Calculated properties

Task: estimate the HSE06-D3//r2SCAN+rVV10 result for N adatom on H-terminated Si(110) (one H per top-layer Si atom) (coverage 0.80 per nm², reacted: NH (with H from the surface, on Si)) (remark: not checked against measurements; other products may be lower).
Answer: reactive chemisorption energy, gas-phase reference (negative = exothermic) -4.49 eV

Q: What does RPBE-D3//r2SCAN+rVV10 give for Zr(NEtMe)4 adsorbed on α-cristobalite SiO2(101) with 4.9 single silanols per nm² (coverage 0.61 per nm², reacted: ZrC12H34N4 (with H2 from the surface, on O)) (remark: the same calculation in r2SCAN+rVV10 missed its lab check; other products may be lower)?
A: The reactive chemisorption energy, gas-phase reference (negative = exothermic) is -2.76 eV.